Q: What does HSE06 ΔSCF on r2SCAN+rVV10 geometries give for a C atom (in C4H13N2Si; bonded to 3 H and N; one of 4 alike) of the adsorbed product of the step O-H* + SiH(NMe2)3 → O-SiH(NMe2)2* + HNMe2 on hydroxylated α-cristobalite SiO2(101) (single silanols, 4.9 OH/nm²) (at a coverage of 0.61/nm²) (remark: not checked against measurements; the product may have lower forms)?
A: The C 1s XPS chemical shift vs. gas-phase SiH[N(CH3)2]3 (C bonded to 3 H and N) is 0.12 eV.